Calculated properties

single Ta atom on freestanding pristine hexagonal bilayer SiO2, where it lands, in a periodic sheet of 84 atoms by r2SCAN+rVV10 → HOMO energy referenced to vacuum at the atom-bearing face -4.18 eV, absolute LUMO level on the vacuum scale, atom side -2.88 eV